When iron incorporated on the gallium sublattice paired with a nitrogen self-interstitial in GaN (gallium nitride) (total magnetic moment 4 μB for q = 0 and 3 μB for q = -1) is calculated with HSE06 (remark: such energies were too low in their lab check), the classical (Franck-Condon) emission energy for radiative electron capture at charge 0 is 0.14 eV, the vertical electron photoionization energy of the defect in charge state -1 is 1.10 eV, the vertical PL energy, valence band hole captured by the defect at q = -1 is 2.11 eV and the vertical optical transition energy for hole ionization at q = 0 is 3.08 eV.
We ran DD-r2SCAN on silicon incorporated on the hafnium sublattice paired with an oxygen vacancy in monoclinic hafnium oxide (3-coordinate O site, mean O–Hf bond length 2.08 Å, spin-only moments 1 μB (charge +1) and 0 μB (charge 0), charge +1 in a higher-lying local minimum) (remark: one charge is never the lowest (negative U); such values missed their lab check) and found that its classical (Franck-Condon) emission energy for radiative electron capture at charge +1 is 1.13 eV and its vertical electron photoionization energy of the defect in charge state 0 is 4.18 eV.
When Ag on Hf's site in HfZrO4 (Pc) (net spin 1 μB at charge 0 and 0 μB at charge -1) is calculated with HISS (remark: such values missed their lab check), the classical (Franck-Condon) emission energy for radiative electron capture at charge 0 is 3.45 eV and the vertical electron photoionization energy of the defect in charge state -1 is 6.04 eV.
When chlorine incorporated on the carbon sublattice paired with vanadium incorporated on the silicon sublattice in 4H-silicon carbide (on the quasi-cubic site of C and the quasi-cubic site of Si, net spin 1 μB at charge +3 and 2 μB at charge +2) is calculated with r2SCAN (remark: such energies were too low in their lab check), the classical (Franck-Condon) emission energy for radiative electron capture at charge +3 is 1.76 eV and the vertical optical transition energy for hole ionization at q = +3 is 0.85 eV.
When nitrogen at an interstitial site in alpha-alumina (R-3c, No. 167) (total magnetic moment 1 μB for q = +2 and 2 μB for q = +1) is calculated with r2SCAN (remark: the same atoms are lower as another defect; a lower electronic state was found; such energies were too low in their lab check), the classical (Franck-Condon) emission energy for radiative electron capture at charge +2 is 0.56 eV and the vertical optical transition energy for hole ionization at q = +2 is 6.59 eV.
We ran r2SCAN on substitutional indium paired with nickel at an interstitial site in Si (silicon) (spin-polarized, total moment 1 μB at charge state 0 and 0 μB at charge state -1, not the lowest-energy structure but a metastable one at charge state -1) (remark: such energies were too low in their lab check) and found that its classical (Franck-Condon) emission energy for radiative electron capture at charge 0 is 0.20 eV, its vertical electron photoionization energy of the defect in charge state -1 is 0.35 eV, its vertical PL energy, valence band hole captured by the defect at q = -1 is 0.42 eV and its vertical optical transition energy for hole ionization at q = 0 is 0.57 eV.